Q: What does r²SCAN give for La substituting for Sr (next to 4 In and 3 Sn) in Sr2InSn (P21/m) (1 in 16)?
A: The substitutional energy is -0.2 eV.

Task: estimate the r²SCAN result for a zirconium dopant on a titanium site (Zr_Ti) in TaTiGe (P31m, trigonal) (site fraction 1/9).
Answer: substitutional energy 0.7 eV

Q: What does r2SCAN+rVV10 give for a tin dopant on an aluminum site (Sn_Al) in AlNi4 (C2/m, monoclinic) (site fraction 1/6)?
A: The substitutional energy is 1.1 eV.

Q: What does GGA-PBEsol give for a phosphorus dopant on a sulfur site (P_S) (site 1 of 4) in CoLi2GeS4 (Pc, monoclinic) (site fraction 1/16) (remark: doubtful: the cell isn't fully relaxed)?
A: The substitutional energy is 2.0 eV.